Simulation summary

formula  symmetry  system  theory  remark  electron effective mass [m_e]
LaSn2NbO6  R-3  -  DFT (PBEsol)  -  0.87
BaCaSnO4  No. 36  -  DFT (PBEsol)  -  0.43
SrSb4O6Br2  No. 139  -  r²SCAN+D3(BJ)  -  0.34
Li2CdGeS3Se  Cm  -  DFT (r2SCAN)  -  0.25
TlCdCrCl6  No. 149  -  DFT (LDA)  -  1.13
Pb4CdSeTe4  No. 139  -  SCAN  -  0.21
As2SO2  No. 5  (001) in-plane biaxial strain of +1.5%  rev-vdW-DF2  -  0.77
Cu2SiSe3  No. 9  -  DFT (PBEsol)  doubtful: the gap is so narrow that the bands may be inverted  0.06
C9H6AuClN3PS3  No. 2  external pressure of 6 GPa  rVV10  doubtful: the cell isn't fully relaxed  3.41
rhombohedral LaGaO3  No. 167  shear strain of +3.6% between the [0001] and [1-100] directions  OFR2  -  0.47
CaAt2  P-3m1  +3% biaxial strain in the (0001) plane, other dimensions held  DFT (PBEsol)  -  0.22
Pb3STe2  Immm  -1.5% biaxial strain in the (010) plane  DFT (r2SCAN)  doubtful  0.17
CaTiPb2O6  No. 216  -  hybrid DFT (HSE06)  -  0.36
BeMg3S2Se2  No. 160  (10-10) in-plane biaxial strain of -0.75%  rSCAN  -  0.27
alpha-AgGaO2  No. 166  +1.6% [0001] uniaxial strain, lateral dimensions fixed  hybrid DFT (HSE06)  -  0.34
Ce2HfO6  No. 164  ε_[0001] = -1%, uniaxial  DFT (r2SCAN)  doubtful  4.35
C10H10Br4N2Pt  C2/m  +4.5% shear strain between [001] and [010]  r²SCAN+D3(BJ)  -  3.01
PbSnS2  No. 38  (001) in-plane biaxial strain of +2%  rVV10  -  0.16
PbTiAs2O8  C2/m  -  DFT (LDA)  -  1.09
ordered Cs0.75Na0.25Te  No. 71  -  AM05  doubtful: the gap is so narrow that the bands may be inverted  0.27
C18H10Cl2O2S2  No. 2  external pressure of 2 GPa  mBJ  doubtful  5.33
Li4OBr2  No. 139  (110) in-plane biaxial strain of +1%  hybrid DFT (HSE06)  -  0.42
K3Ag2AuAs2  No. 12  (001) in-plane biaxial strain of +2.4%  DFT (PBEsol)  doubtful  0.29
Pb4CdS2Se3  No. 160  -  DFT (PBEsol)  doubtful  0.13